Calculated properties

Task: estimate the PBEsol on rescaled r2SCAN geometries result for (10-10) cleavage with V replacing Ta atoms at the fracture plane in TaN (P-6m2, no. 187) (WC-type structure, 2.95 V per nm² or 1 per 4 primitive surface cells, neutral cell, cleaved between planes 1.70 Å apart, N-terminated on one side and Ta-terminated on the other) (remark: not checked against measurements; may be of another magnetic state).
Answer: W_sep(with V) − W_sep(pure) per V atom for rigid cleavage -0.44 eV, rigid-block cohesive strength estimated at the separation of maximum traction in r2SCAN 59.5 GPa and relative change in cohesive strength vs. the pure crystal (estimated at the r2SCAN peak-stress separation) -5.5 %